Computed values

| compound | space group | theory | remark | total energy minus that of the Pm configuration in which 57% of pairs are unlike [meV per atom] |
|---|---|---|---|---|
| BaSrCuAsO | Cm | DFT-HSE06 | doubtful: a label or description may not fit the structure that was computed | 4.243 |
| KCdFBrCl | Cm | DFT-PBEsol | - | -1.939 |